DFT results

At the PBEsol level, the (11-20) surface plane of ordered CuGa0.5Al0.5O2 in #164 (4.4 Å film) shows a CBM depth below vacuum of 3.9 eV.